DFT results

Compound & Symmetry & System & Theory & Result \\
\hline
CaV2O6 & C2/m & (010) surface, 7.3 Å film & HSEsol & ionization energy 8.42 eV \\
cassiterite (tin(IV) oxide) & - & neutral Sn monovacancy, 24-atom cell & LDA & total spin magnetic moment of the cell 3.928 μB; maximum site-projected spin moment 0.549 μB \\
hcp elemental ruthenium & P63/mmc, #194 & (0001)-oriented surface, 8.5 Å film & PBE & γ_surf 2.66 J m⁻² \\
B4AsN3 & P-43m & - & PET-OMAD-S+D3(BJ) (machine-learned potential) & Hill shear modulus 214.7 GPa; Young's modulus E in the Hill approximation 510.0 GPa; alloy formation enthalpy from the F-43m parent compounds BAs and BN 668.1 meV/atom; Poisson's ratio (Hill) 0.188; Vickers hardness H_V from an empirical formula 32.42 GPa; polycrystalline longitudinal elastic wave velocity v_l 11.29 km s⁻¹ \\